With r²SCAN, we obtain for Rb2KNpO4 (space group C2/m) a shortest Np–O distance of 1.99 Å, a shortest K–O distance of 2.69 Å and a shortest Rb–O distance of 2.77 Å.